Simulation summary

PET-OMat-S (machine-learned potential) run on Ni4PdCoPt2Si4 in I4mm, No. 107 finished: ΔE_f = -0.59 eV per atom
vdW-DF3-opt1 run on Pb3Sn3S2Se4 in P-3m1 (remark: doubtful: it includes the strain energy of another functional's geometry) finished: ΔE_f = -0.55 eV per atom
HSE run on SnPbCa2O6 in P21/c, No. 14 finished: ΔE_f = -2.01 eV per atom
r²SCAN run on Pb2VTi5O in Cm, No. 8 finished: ΔE_f = -0.71 eV per atom
HSE run on PbCdSn2TeSe3 in Pmmm (remark: doubtful: it includes the strain energy of another functional's geometry) finished: ΔE_f = -0.44 eV per atom
r²SCAN run on RhLa2CaO6 in R-3, No. 148 finished: ΔE_f = -2.78 eV per atom
HSE run on Tl3In2I5 in C2/m finished: ΔE_f = -0.71 eV per atom
r²SCAN run on germanium selenide (GeSe) in Imm2, No. 44 finished: ΔE_f = -0.14 eV per atom [lab value: GeSe (Pnma): formation enthalpy = -0.261 eV/atom (298.15 K, fluorine combustion calorimetry)]